| compound | symmetry | system | theory | remark | result |
|---|---|---|---|---|---|
| O vacancy near the interface of amorphous Al₂O₃ on bixbyite In₂O₃(001) | - | 1.1 Å into the amorphous Al2O3 from interface 2, at a site bonded to 3 Al + 1 In | HSE06 | one site in one model; one charge is only metastable; a nearby site is lower; a lower state of another sort isn't counted; not converged with the cell's size; a lower structure may be missing; this method missed its lab check | +2/0 transition level above the VBM of bixbyite In₂O₃ 3.81 eV; transition level below conduction band of bixbyite In2O3 (+2/0) -1.21 eV; (+2/0) charge transition level above the VBM of amorphous Al₂O₃ 3.39 eV; Ec − E(+2/0), amorphous Al₂O₃ 2.05 eV |
| a-CaMgSi₂O₆ | - | reaction Ca-O + HF → Ca-F + H-O of one molecule with one Ca-O bond, at one 2.43 Å bond picked as typical, with the attacked Ca bonded to 7 O, and the leaving O to 1 Si and 3 Ca at angles of 105°, 110° and 117° to the bond | r2SCAN+rVV10 | a learned potential made the glass | calculated zone-center band gap of the bare supercell before adding the molecule 4.63 eV; calculated zone-center band gap of the supercell with the intact molecule next to the reaction site 4.60 eV; calculated Γ-point band gap of the cell at the transition state 4.61 eV; calculated zone-centre energy gap of the cell at the product geometry 4.65 eV |
| amorphous In₂O₃ | - | O atom (bonded to 3 In; 3.02 Å from the defect) at an O vacancy holding one H (charge +1; as H on metal; the missing O was bonded to 4 In; nearest metals In at 2.0 Å, In at 2.1 Å, In at 2.2 Å, In at 2.9 Å and In at 3.5 Å) | r2SCAN | not checked against measurements; a learned potential made the glass; without the cell's charged background, about 0.2 eV higher per unit of positive charge; with the core hole its sign may differ | O 1s BE shift (initial state only) vs. mean O BE of the defect-free film -0.13 eV; O 1s binding energy shift in the initial-state approximation, relative to the same atom without the defect 0.11 eV |
| gas-phase formation of GeCl₃SiCl₃ and SiCl₄ from GeCl₄ and Si₂Cl₆ by silylation | - | - | transition-state theory with Eckart tunneling on r2SCAN-D4//ωB97X-D3(BJ) | not checked against measurements | common logarithm of the high-pressure limiting rate coefficient in cm³ molecule⁻¹ s⁻¹ at 100 °C -57.1; common logarithm of the high-pressure limiting rate coefficient in cm³ molecule⁻¹ s⁻¹ at 200 °C -48.2; common logarithm of the high-pressure limiting rate coefficient in cm³ molecule⁻¹ s⁻¹ at 300 °C -42.4; common logarithm of the high-pressure limiting rate coefficient in cm³ molecule⁻¹ s⁻¹ at 400 °C -38.3 |
| magnesium and silicon co-doped AlN, hexagonal BN-like polymorph with planarity enforced, 16.7% and 16.7% of cation sites respectively | - | clamped to the wurtzite phase's (0001) plane at -3% biaxial strain, one quasi-random Al32Mg8Si8N48 cell | r2SCAN | not checked against measurements | relative energy with respect to the wurtzite film 638.8 meV per formula unit |
| orthorhombic RhSi | #62 | V_Si–C complex, C next to 5 Rh, including the vacancy's formation, C taken from CH4 with release of H2, removed Si referred to the pure element | RPBE on rescaled r2SCAN geometries | not checked against measurements | E_sol (no ZPE) 5.46 eV; ZPE-corrected solution energy (ZPE from r2SCAN) 4.88 eV |
| zinc-blende GaP | F-43m | Rh on Ga's site | HSE06 | - | highest thermodynamically stable charge state 1 e; minimum stable charge state -2 e |
| Re diffusion along the Σ5 (210)[001] symmetric tilt grain boundary in fcc Rh | - | - | RPBE | the same calculation in r2SCAN missed its lab check; not relaxed in its magnetic state | activation energy in the easiest direction minus the bulk value -2.15 eV; Ea,gb(min) − Ea,bulk + ΔE_seg -2.24 eV |